Simulation summary

## Mg₄LaCu (P-62m), neutral Mg vacancy defect (next to 2 Cu, 2 La and 8 Mg), 54 atoms per supercell, pure elements as reference
r2SCAN results
formation enthalpy: 1.24 eV

## (0 0 1)-oriented MgRh₂Si surface (Cmcm), thickness t = 17.5 Å
MGGAC results
vacuum work function: 3.96 eV

## (1 0 0)-oriented SrTcO₃ surface (C2/m), thickness t = 18.2 Å
SOGGA results
remark: doubtful: it includes the strain energy of another functional's geometry
specific surface energy: 0.46 J/m²

## (0 0 1)-oriented Pd₈InGa₂ surface (Immm), thickness t = 6.1 Å
PBEsol+DMFT results
remark: doubtful: differences from other cells or methods may come from unequal k-meshes, smearings or other settings
quasiparticle mass enhancement 1/Z: 1.016

## Ir₂NiRu₅Cu₄ (Cm)
PBEsol results
formation energy per atom: 0.15 eV atom⁻¹

## ordered YSc₀.₅In₀.₅N₂ (Pmm2), substitutional Cd on the In site, 1/4 substitution
OFR2 results
remark: doubtful: the moment doesn't fit the electron count, so bands are partly filled on this k-mesh
net spin magnetic moment per cell: 0.610 Bohr magnetons
max. atomic spin moment ms: 0.079 Bohr magnetons

## (1 0 1)-oriented Ti₅AlPb₂ surface (I4/mcm), thickness t = 11.6 Å
r2SCAN results
density of states within about 0.2 eV of the Fermi energy: 1.141 states/eV per atom

## ScHf2NbO8 (I-4), neutral Sc-on-Hf antisite (8-fold site), 24-atom cell
r2SCAN results
average outward breathing displacement of the defect's nearest neighbours: 0.040 Å
maximum change in position of a host atom: 0.075 Å

## (1 1 0)-oriented Ti₃Ru surface (Fm-3m), thickness t = 8.8 Å
r2SCAN results
vacuum work function: 4.13 eV

## (1 1 0)-oriented Tl₄InBr₅ surface (I4/m), thickness t = 7.3 Å
SCAN+rVV10 results
electron affinity (EA): 2.70 eV

## (1 0 0)-oriented Hf₄RuRh₃ surface (I4/mmm), thickness t = 4.5 Å
HISS results
remark: doubtful: it includes the strain energy of another functional's geometry
specific surface energy: 1.81 J/m²

## Sc3Ni4P4 (C2/m), neutral P vacancy (6-fold site), 33-atom cell
LDA results
density of states within about 0.4 eV of the Fermi energy: 0.421 states/eV per atom